Simulation summary

When ordered Ge0.5Si0.5O2 (No. 187) is calculated with SevenNet-0+D3(BJ) (machine-learned potential), the E_form is -2.2 eV atom⁻¹.

We ran rev-vdW-DF2 on 1T-nickel ditelluride (No. 164) and found that its E_form is -0.2 eV atom⁻¹. Experimentally, it has a formation enthalpy of -21 kcal/mol, or -0.304 eV/atom (298 K).

We ran PBE+U on Li6SbFe5O12 (No. 5) and found that its E_form is -2.0 eV atom⁻¹.

We ran DFT-LDA on Ca3AsTaO7 (No. 107) (remark: doubtful: it includes the strain energy of another functional's geometry) and found that its E_form is -2.9 eV atom⁻¹.

We ran r2SCAN meta-GGA on ordered Mg0.25Cd0.75O (No. 38) and found that its E_form is -1.6 eV atom⁻¹.

When Al2VO5 (No. 141) is calculated with PBE+U, the E_form is -2.9 eV atom⁻¹.

When Co5Cu3 (No. 187) is calculated with PET-OMat-S (machine-learned potential), the E_form is 0.0 eV atom⁻¹.

When KBaI2Br (P4/mmm) is calculated with SevenNet-0 (machine-learned potential), the E_form is -1.8 eV atom⁻¹.

When NdNiGe3 (No. 65) is calculated with DFT (PBE), the E_form is -0.6 eV atom⁻¹.

We ran DFT-LDA on Co2BeGa (No. 225) and found that its E_form is -0.3 eV atom⁻¹.

We ran SevenNet-l3i5 (machine-learned potential) on KLaTa2O6 (P4/mmm) and found that its E_form is -2.8 eV atom⁻¹.

We ran PBE+U on NaPCrO4 (No. 148) and found that its E_form is -2.4 eV atom⁻¹.

We ran r2SCAN meta-GGA on ScGaAl2Sb4 (No. 8) and found that its E_form is -0.3 eV atom⁻¹.

When LaYSc2O6 (P4/mmm) is calculated with LAK (remark: doubtful: it includes the strain energy of another functional's geometry), the E_form is -3.6 eV atom⁻¹.

We ran DFT (PBEsol) on ZrMoCSi (No. 160) and found that its E_form is -0.5 eV atom⁻¹.

When ZrVSi2 (Pmmm) is calculated with DFT (PBE), the E_form is -0.3 eV atom⁻¹.

When Li2VNbO6 (No. 146) is calculated with DFT (PBE), the E_form is -2.5 eV atom⁻¹.

We ran r2SCAN meta-GGA on PbSi5C4Ge2 (No. 146) and found that its E_form is 0.3 eV atom⁻¹.

When CSn2SiO8 (P3m1) is calculated with SevenNet-0 (machine-learned potential), the E_form is -1.5 eV atom⁻¹.

When VTiSi (No. 216) is calculated with DFT (PBEsol), the E_form is 0.4 eV atom⁻¹.

We ran LAK on RuPtGeSi (Pmn21) (remark: doubtful: it includes the strain energy of another functional's geometry) and found that its E_form is -0.5 eV atom⁻¹.

When Cs3FeF5 (No. 127) is calculated with PBE+U, the E_form is -2.8 eV atom⁻¹.

When Mg3SSe2 (No. 119) is calculated with revPBE+D3(BJ), the E_form is -1.3 eV atom⁻¹.

When ZnBi2TiO6 (No. 38) is calculated with WC (remark: doubtful: it includes the strain energy of another functional's geometry), the E_form is -1.8 eV atom⁻¹.